| Compound | Space group | System | Method | Remark | Result | expt. |
|---|---|---|---|---|---|---|
| intermetallic Cs4PtPd | R-3m | - | r2SCAN meta-GGA | - | formation energy 0.0 eV/atom | - |
| ThGa2 | I41/amd | +0.8% biaxial strain in the (001) plane | r2SCAN meta-GGA | - | energy relative to the unstrained cell 1.800 meV/atom; mean in-plane stress, positive in tension 1.600 GPa | - |
| VWN2 (vanadium tungsten nitride) | Pmn2_1 | +3% biaxial strain in the (001) plane | DFT (PBEsol) | - | volume 11 Å³/atom | - |
| CrRuB (chromium ruthenium boride) | Pmma | - | DFT (PBE) | - | largest spin moment on one atom 1.350 μB | - |
| Co3Ti3Si2Ge | P-6 | +1% biaxial strain in the (0001) plane | DFT (PBEsol) | - | magnetic moment 0.1 μB/atom | - |
| B2 AuLu | - | - | DFT (PBEsol) | - | density of states within about 0.2 eV of the Fermi level 0.492 states/eV per atom; mean Fermi velocity 7.080 10⁵ m/s | - |
| ordered CuGa0.5Al0.5O2 | P2/m | at 2.5 GPa | PBE+D3 | - | volume 11 Å³/atom | - |
| TaWAs2 (tantalum tungsten arsenide) | Pmm2 | -3.6% biaxial strain in the (100) plane | PET-OMat-S (machine-learned potential) | - | lowest optical phonon at the zone centre (negative if imaginary) 73.64 cm⁻¹ | - |
| TiAl | Cmcm | - | DFT (PBE) | - | formation energy -0.4 eV/atom | TiAl (P4/mmm): formation enthalpy -72.8 kJ/mol, or -0.3773 eV/atom (298 K) |
| CdZn2Sb2 (cadmium zinc antimonide) | P-42m | - | DFT (PBEsol) | - | density 6.200 g/cm³; mean distance to the nearest neighbour 2.737 Å; lattice constant a 6.324 Å; lattice constant c 6.519 Å; mean distance from the Sb site to its 6 nearest neighbours 2.771 Å | - |
| NbPI | P-6m2 | at 1 GPa | optB88-vdW | - | density of states within about 0.2 eV of the Fermi level 0.656 states/eV per atom | - |
| HfTaSe4 | - | sheet, +1.5% biaxial strain in its plane | DFT (PBE) | - | mean distance to the nearest neighbour 2.639 Å; height between the outermost atoms 3.213 Å; shortest distance from Hf to its first shell of neighbours 2.683 Å; longest distance from Hf to its first shell of neighbours 2.691 Å | - |
| intermetallic Ru3Pt2Ni3 | P4mm | - | PET-OMat-S (machine-learned potential) | - | formation energy 0.0 eV/atom | - |
| ordered Si0.5Sn0.5 | P-6m2 | - | RPBE | - | density of states within about 0.2 eV of the Fermi level 0.291 states/eV per atom | - |
| CrMoCN | P-6m2 | at 4 GPa | DFT (PBEsol) | - | volume 9 Å³/atom | - |
| PdS2 (palladium sulfide) | P-3m1 | - | SCAN | doubtful | mean Fermi velocity 4.240 10⁵ m/s | - |